First-principles data

According to HSE06-D3(BJ)//r²SCAN+rVV10, the reaction SiCl2(g) + H* → SiHCl2* (insertion in a surface bond) at a surface Si atom on H-covered Si(001)-2×1, with one Ge atom just under the site (2.36 nm² cell) (remark: not checked against measurements) has an activation barrier from the adsorbed state of 0.75 eV, a ΔETS with reactants at infinite separation as reference of -0.18 eV, a reverse barrier height Eb,rev of 1.97 eV and a max(Ej − Ei) over all states i and later states j of the reaction path of 0.75 eV.